First-principles data

- InTi2W (P4/mmm, No. 123), neutral point defect Ti_{In}, 32-atom simulation cell: TM mean density of states in a window of roughly ±0.4 eV centred on E_F 0.791 states/eV per atom
- Ni5Si (Cmmm, No. 65), neutral point defect V_{Ni} (site 3 of 3), 36-atom simulation cell: PBEsol mean density of states in a window of roughly ±0.4 eV centred on E_F 1.170 states/eV per atom, spin polarisation near the Fermi level -10.46 %, largest local magnetic moment (spin contribution) 0.163 μB
- HfNiRuSi2 (I-4m2, No. 119): r2SCAN+rVV10 (remark: doubtful: it includes the strain energy of another functional's geometry) enthalpy of formation -0.76 eV/atom
- AlAs4BGa2 (Cm, No. 8), (010) facet, film thickness 7.7 Å: r2SCAN+rVV10 IP 5.31 eV
- CuO2 (R-3m): r2SCAN+D4 calculated band gap 0.00 eV
- Co2NiAl3 (P4/mmm): r2SCAN mean density of states in a window of roughly ±0.2 eV centred on E_F 0.559 states/eV per atom
- SZn2Zr4 (C2/m, No. 12), (100) facet, film thickness 13.3 Å: PBEsol mean density of states in a window of roughly ±0.2 eV centred on E_F 1.126 states/eV per atom
- GaNi2Y, (11-20) slab, ~12 Å thick, indexed on the ordered crystal's axes, outermost Ga replaced by In: HSE06 mean density of states in a window of roughly ±0.2 eV centred on E_F 0.530 states/eV per atom
- In2PSb (C2, No. 5): r2SCAN+D3(BJ)-ATM+SOC calculated minimum direct band gap 0.214 eV
- RhPd4 (R-3m): PBEsol mean density of states in a window of roughly ±0.4 eV centred on E_F 1.669 states/eV per atom
- Ag2HgGeTe4 (I-4), Tl substituting for Hg, 1 in 4: PBEsol energy of substitution 0.44 eV
- CuZnP2O7 (C2/c): mBJ largest local magnetic moment (spin contribution) 0.852 μB
- Na16Ba6N (Im-3m), neutral Na vacancy (6-fold site), 46-atom cell: HSE06 mean density of states in a window of roughly ±0.4 eV centred on E_F 0.670 states/eV per atom
- CoNi5Pd2 (R3m, No. 160): MACE-MPA-0 (machine-learned potential) Hill-averaged shear modulus G_H 88.66 GPa, Hill Young's modulus E_H 231.7 GPa, stiffness matrix element C11 337.1 GPa, stiffness matrix element C12 147.9 GPa, stiffness matrix element C13 118.1 GPa, stiffness matrix element C33 354.7 GPa
- Li2O3Ta (Fddd, No. 70), point defect Cd_{Li} (site 1 of 2), x_Cd = 12.5%: HSE06 (remark: doubtful: a missing or small moment may come from starting with too little spin, or none) calculated E_LUMO − E_HOMO 0.000 eV
- SrAl3Si (I4mm), Sb substituting for Si, 1 in 5: optB88-vdW mean density of states in a window of roughly ±0.4 eV centred on E_F 0.403 states/eV per atom